First-principles data

amorphous 1:4:1 indium-gallium-zinc oxide, In atom (bonded to 5 O and 1 H; to 6 O without the defect; 2.15 Å from the defect) at an O vacancy holding two H (charge 0; as two H on metals; the missing O was bonded to 3 Ga; nearest metals Ga at 2.1 Å, Ga at 2.3 Å, Ga at 2.9 Å, Zn at 3.0 Å and Ga at 3.2 Å) | LAK on r2SCAN geometries (remark: such values missed their lab check, which had only other elements; a learned potential made the glass; includes a lasting rearrangement of the glass) | ¹¹⁵In quadrupole coupling C_Q (eQV_zz/h) -180 MHz
N at a subsurface interstitial site of the Al/Ni-terminated NiAl(110) surface, N coverage 5.7 atoms/nm² (4 per cell), most weakly bound atom at its most stable site 2.15–4.3 Å below the surface, the rest staying adsorbed | rev-vdW-DF2 | N vibrational frequency (lowest of three modes, frozen lattice) 430 cm-1 | ν_mid(N) (middle of 3 modes, fixed host) 543 cm-1 | ν_max(N) (highest of 3 modes, fixed host) 648 cm-1
bare Ru(0001), surface Ru atom (bonded to 9 Ru, and to C and Hf of the adsorbate; 0.1 Å above the adsorbate-free surface's top heavy atom; one of 2 alike) beside intact adsorbed Hf(MeCp)2Me(OMe), coverage 0.63 per nm² | r2SCAN on r2SCAN+rVV10 geometries (remark: partly dissociated, with a bond stretched by over 18%; at best metastable, as a reacted form is lower) | Q_Bader of Ru (ground state) -0.15 e | Bader charge of Ru with the core hole (hole charge included) -0.41 e
HfO2 (hafnium(IV) oxide) (Pca21), Y incorporated on the Hf sublattice paired with Y incorporated on the Hf sublattice, charge -1, spin 1/2, about C1 symmetry, nucleus: Y with 7 O at 2.19 to 2.33 Å, part of the defect, 3.86 Å from the atom with the most spin | hybrid DFT (HSE06) (remark: this charge is never the stable one; the electron may be partly the host's own; the isotropic part lacks core polarization) | smallest-magnitude principal component of A(⁸⁹Y) 0.38 MHz | ⁸⁹Y principal hyperfine coupling constant (intermediate in magnitude) 0.50 MHz | largest-magnitude principal value of the ⁸⁹Y hyperfine tensor 0.53 MHz